Calculated properties

| Compound | Case | Method | Remark | Result |
|---|---|---|---|---|
| SiO2 on Si0.75Ge0.25(001) coherently strained to Si | Si dangling bond (backed by two Si and one Ge, a centre of the Pb family) near the interface, 0.9 Å into the Si0.75Ge0.25 from interface 1, total charge 0, reaction: Si• + HF → Si-F + H | r²SCAN | one path at one site in one model; the released atom ends up bonded, not free; not checked against measurements | forward reaction barrier 1.44 eV |
| dangling bond on a silicon atom with two Si and one O nearest neighbors, in the vicinity of the interface of the Si(001)/SiO2/HfO2 stack | 0.5 Å into the Si from interface 4, the lower (001) face of Si against SiO2, total charge 0, reaction: Si• + H2O → Si-OH + H | r²SCAN | one path at one site in one model; the released atom ends up bonded, not free; not checked against measurements | forward reaction barrier 1.41 eV; back-reaction barrier, Eb,rev 1.59 eV; reaction energy -0.18 eV |
| normal Si-Si bond near the interface between nitrided SiO2 and Si(001) | 1.2 Å into the Si from interface 1, total charge 0, reaction: Si-Si + HCl → Si-Cl + H-Si | RPBE | one path at one site in one model; a route with other bond changes is lower; more than one step, with one saddle converged; not checked against measurements | forward reaction barrier 1.93 eV; back-reaction barrier, Eb,rev 1.46 eV |
| V_N near the interfaces of Si3N4 on polar-terminated GaN | 1.4 Å into the GaN from interface 1, the Ga face, (0001), of GaN against Si3N4, total charge +1, reaction: the N vacancy + H2 → 2 H on its cations | HSE | one path at one site in one model; the start is hardly a minimum; not checked against measurements | forward reaction barrier 0.03 eV; reaction energy -1.93 eV |
| Si dangling bond backed by two C and one N near the nitrided SiO2/4H-SiC(11-20) interface | 0.6 Å into the 4H-SiC from interface 2, total charge +1, reaction: Si-H + H on an anion → bare Si + H2 | r²SCAN | one path at one site in one model; the reactants have a lower arrangement; the same calculation in HSE06 missed its lab check | forward reaction barrier 0.50 eV; reaction energy 0.19 eV |
| O-vacancy defect near the interface between Al2O3 and GaN(0001) | 0.8 Å into the amorphous Al2O3 from interface 1, the Ga face, (0001), of GaN against Al2O3, total charge +1, reaction: H in the O vacancy → the vacancy + H on a nearby anion | r²SCAN | one path at one site in one model; not checked against measurements | forward reaction barrier 2.48 eV |
| unbroken, regular In-O bond in the vicinity of the a-SiO2-on-a-InGaZnO4 interface (model no. 2) | 0.4 Å into the amorphous SiO2 from interface 1, total charge 0, reaction: In-O + H2O → In-OH + H-O | RPBE | one path at one site in one model; the bonds that change differ from those named; an end point may not be fully relaxed; the start differs between HSE06 and r2SCAN; not checked against measurements | forward reaction barrier 1.31 eV |
| O vacancy in the vicinity of the a-SiO2/a-HfO2 interface | 1.5 Å into the amorphous SiO2 from interface 1, total charge +2, reaction: H in the O vacancy + H on a nearby anion → the vacancy + H2 | r²SCAN | one path at one site in one model; more than one step, with one saddle converged; the reactants have a lower arrangement; not checked against measurements | forward reaction barrier 1.12 eV |
| a regular Al-O bond near the interface of amorphous Al2O3 on amorphous In3GaZn2O8 | 0.0 Å into the amorphous Al2O3 from interface 1, total charge 0, reaction: among the atoms of Al-O + H2, a step that breaks In-O, In-O, Zn-O, O-Al, O-Al, Al-O and H-H and forms Ga-H, Ga-O, In-H, Zn-O, Zn-O, O-Al, O-H and Al-O | r2SCAN+rVV10 | one path at one site in one model; a more direct path may be much lower; may include a change elsewhere in the stack; not checked against measurements | forward reaction barrier 2.54 eV; back-reaction barrier, Eb,rev 2.19 eV |
| •Ga≡N3 defect near the interface of Si3N4 on polar-face Al0.25Ga0.75N | 0.6 Å into the Al0.25Ga0.75N from interface 1, the metal face, (0001), of Al0.25Ga0.75N against Si3N4, total charge 0, reaction: Ga• + H2 → Ga-H + H | HISS | one path at one site in one model; the released atom ends up bonded, not free; an end point may not be fully relaxed; more than one step, with one saddle converged; the path dips below its start; not checked against measurements | forward reaction barrier 0.41 eV |
| O vacancy in the vicinity of the a-Al2O3/a-ZrO2 interface | 0.1 Å into the amorphous Al2O3 from interface 1, total charge 0, reaction: the O vacancy + H2 → 2 H on its cations | r²SCAN | one path at one site in one model; the start was held apart, and is no minimum; the H2 is bound to the site; a doubtful saddle; no saddle lies above both ends; not checked against measurements | forward reaction barrier 0.00 eV |
| O vacancy in the vicinity of the a-InGaZn4O7/a-HfO2 interface | 2.7 Å into the amorphous InGaZn4O7 from interface 1, total charge +1, reaction: H in the O vacancy → the vacancy + H on a nearby anion | r²SCAN | one path at one site in one model; the reactants have a lower arrangement; not checked against measurements | forward reaction barrier 1.18 eV; reaction energy 0.25 eV |
| near-interface trivalent germanium (two Ge back bonds, one O back bond), Al2O3 on Ge(001) | 0.9 Å into the Ge from interface 1, the upper (001) face of Ge against Al2O3, total charge 0, reaction: Ge• + H2 → Ge-H + H | HISS | one path at one site in one model; the released atom ends up bonded, not free; not checked against measurements | forward reaction barrier 0.83 eV |
| ordinary Si-Si bond close to the interface of SiO2 with Si0.5Ge0.5(001) coherently strained to Si | 1.6 Å into the Si0.5Ge0.5 from interface 1, total charge 0, reaction: Si-Si + H2 → Si-H + H-Si | r2SCAN+rVV10 | one path at one site in one model; the reactants have a lower arrangement; not checked against measurements | forward reaction barrier 1.53 eV; reaction energy -0.01 eV |
| regular Zn-O bond near the a-HfO2/a-InGa3Zn2O8 interface | 0.3 Å into the amorphous HfO2 from interface 1, total charge 0, reaction: Zn-O + H2 → Zn-H + H-O | HSE | one path at one site in one model; the bonds that change differ from those named; an end point may not be fully relaxed; may include a change elsewhere in the stack; not checked against measurements | forward reaction barrier 0.06 eV |
| O vacancy near the o-Hf0.5Zr0.5O2(100)/a-SiO2 interface | 5.0 Å into the amorphous SiO2 from interface 1, total charge 0, reaction: Si-Si + H2O → Si-OH + H-Si | RPBE | one path at one site in one model; may include a change elsewhere in the stack; the start differs between HSE06 and r2SCAN; not checked against measurements | forward reaction barrier 1.26 eV |